Computed values

- bond scission in Ru(CO)5* to give Ru(CO)4* and CO* on Al-terminated RuAl(100) with a pre-existing H adlayer of 16.1 atoms per nm², slab cell with a surface area of 1.61 nm²: RPBE//rev-vdW-DF2 activation barrier from the adsorbed reactant 0.25 eV, energy of the transition state less that on the clean surface, both relative to the gas 0.30 eV
- reaction Ru(CH3)Cp(CO)2* → RuCp(CO)2* + CH3* on Ru(0001) precovered with 1.9 (Cp) per nm², slab cell with a surface area of 1.59 nm²: r²SCAN+rVV10//rev-vdW-DF2 (remark: the same calculation in rev-vdW-DF2 missed its lab check on clean surfaces' barriers) activation barrier from the adsorbed reactant 0.64 eV, energy of the transition state relative to the gas-phase reactant -2.73 eV